DFT results

When F on C's site next to Ti on Si's site in 4H-SiC [P63mc] (4H polytype, charge 0, spin 1/2, on the hexagonal site of Si and the quasi-cubic site of C, about Cs symmetry, nucleus: Si with 3 C at 1.86 to 1.93 Å, 2.88 Å from the atom with the most spin, mean of 2 alike) is calculated with HSE06, the spin density integrated over the atom's Voronoi cell is 0.088 electrons, the s-projected spin magnetization within the atom's PAW sphere is 0.007 electrons, the p-orbital spin population in the atom's PAW sphere is 0.029 electrons and the d-orbital spin population in the atom's PAW sphere is 0.005 electrons.
When the Sr–W complex (SrHf–WHf) in monoclinic hafnium(IV) oxide [P2₁/c] (charge +1, spin 1/2, about C1 symmetry, nucleus: Hf with 7 O at 2.01 to 2.49 Å, 2.03 Å from the atom with the most spin) is calculated with HSE06 (remark: this charge is never the stable one), the spin density integrated over the atom's Voronoi cell is -0.015 electrons, the s-projected spin magnetization within the atom's PAW sphere is -0.001 electrons, the p-orbital spin population in the atom's PAW sphere is -0.001 electrons and the d-orbital spin population in the atom's PAW sphere is -0.014 electrons.
We ran HSE06 on a Cl interstitial (Clᵢ) in diamond cubic elemental silicon [Fd3̄m] (charge 0, spin 1/2, about C2 symmetry, nucleus: Si with 4 Si at 2.30 to 2.38 Å, 2.37 Å from the atom with the most spin, mean of 2 alike) (remark: the cell is far too small for this state; sensitive to the k-mesh) and found that its spin density integrated over the atom's Voronoi cell is 0.019 electrons, its s-projected spin magnetization within the atom's PAW sphere is 0.002 electrons, its p-orbital spin population in the atom's PAW sphere is 0.003 electrons and its d-orbital spin population in the atom's PAW sphere is 0.001 electrons.
When the Sc–Si complex (ScHf–SiHf) in hafnium zirconate [Pc] (polar orthorhombic phase, Hf and Zr in alternate (001) planes, charge 0, spin 1/2, about C1 symmetry, nucleus: Hf with 7 O at 2.10 to 2.23 Å, 3.63 Å from the atom with the most spin) is calculated with HSE06 (remark: a lower, rearranged state exists), the spin density integrated over the atom's Voronoi cell is -0.001 electrons and the d-orbital spin population in the atom's PAW sphere is -0.001 electrons.
We ran HSE06 on the F–Zr complex (FO–ZrLa) in hexagonal lanthanum sesquioxide (charge +1, spin 1/2, on the O site with 6 La at a mean 2.73 Å, about C1 symmetry, nucleus: La with 7 O at 2.37 to 2.97 Å, 3.57 Å from the atom with the most spin) and found that its spin density integrated over the atom's Voronoi cell is 0.067 electrons, its p-orbital spin population in the atom's PAW sphere is 0.003 electrons, its d-orbital spin population in the atom's PAW sphere is 0.028 electrons and its f-electron spin density integrated over the atomic PAW sphere is 0.008 electrons.
When the Sc–Ta complex (ScZr–TaZr) in m-zirconium(IV) oxide (charge +1, spin 1/2, about C1 symmetry, nucleus: O with 3 Zr at 2.06 to 2.16 Å, 2.73 Å from the atom with the most spin) is calculated with r2SCAN on HSE06 geometries, the spin density integrated over the atom's Voronoi cell is 0.046 electrons.
When F on O's site next to F on O's site in HfSiO4 [I41/amd] (charge +1, spin 1/2, about C2 symmetry, nucleus: F with 1 Si at 1.79 Å and 2 Hf at 2.22 to 2.35 Å, part of the defect, 1.79 Å from the atom with the most spin, mean of 2 alike) is calculated with HSE06 (remark: this charge is never the stable one), the spin density integrated over the atom's Voronoi cell is 0.110 electrons, the s-projected spin magnetization within the atom's PAW sphere is 0.009 electrons and the p-orbital spin population in the atom's PAW sphere is 0.060 electrons.